Compound & Symmetry & System & Method & ¹⁷O Fermi contact term [MHz] & ¹⁷O dipolar hyperfine coupling T (A∥ = a$_{iso}$ + 2T) [MHz] & e²qQ/h for ¹⁷O [MHz] & Atomic spin population (Voronoi partitioning) [electrons] \\
\hline
monoclinic HfO2 & P21/c & Al on Hf's site next to W on Hf's site, charge -2, spin 3/2, about C1 symmetry, nucleus: O with 3 Hf at 2.14 to 2.27 Å and 1 W at 2.20 Å, 2.2 Å from the atom with the most spin & DD-PBE0 on HSE06 geometries & -2.48 & 1.70 & -1.08 & 0.087 \\